Computed values

optB88-vdW gives the S_{F} defect in lutetium fluoride (LuF3) (No. 221) (1 out of 24) (remark: doubtful: it includes the strain energy of another functional's geometry) a substitution energy of 5.32 eV.

PET-OMat-S (machine-learned potential) gives Hf substituting for Ti in Ti2Rh4Ni2B (I4/mmm) (1 in 8) a substitution energy of -0.69 eV.

PBEsol predicts that the S_{P} defect (9-fold site) in TiIrP (No. 157) (1 out of 9) has a substitution energy of 0.88 eV.

HSE06 gives the Li_{Au} defect (5-fold site) in Ba2Au3CuAs4 (No. 21) (1 out of 9) a substitution energy of -0.55 eV.

LDA gives the Zn_{Cu} defect (site 2 of 2) in CaMg6Cu6 (No. 12) (1 out of 12) (remark: doubtful: it includes the strain energy of another functional's geometry) a substitution energy of -0.19 eV.

HSE06 predicts that the Pb_{Ga} defect (site 1 of 3) in Sr2Ir3AuGa4 (No. 21) (1 out of 12) (remark: doubtful: it includes the strain energy of another functional's geometry) has a substitution energy of 1.35 eV.

HSE06 predicts that the Cs_{Ba} defect in BaTeS3 (No. 62) (1 out of 8) has a substitution energy of 3.76 eV.

r2SCAN gives the Sn_{Ge} defect in LaPd4Ge2 (No. 136) (1 out of 8) a substitution energy of 0.32 eV.